compound & space group & case & functional & surface energy [J m⁻²] \\
\hline
palladium tin germanide Pd$_{7}$SnGe$_{2}$ & I4/mmm & (1 0 0) face, 6.0-Å-thick slab & PET-MAD-S 1.6 (machine-learned potential) & 1.4 \\
alpha-magnesium sesquicarbide(0 0 1) & - & 7.4-Å-thick slab & MS-PBEl & 1.0 \\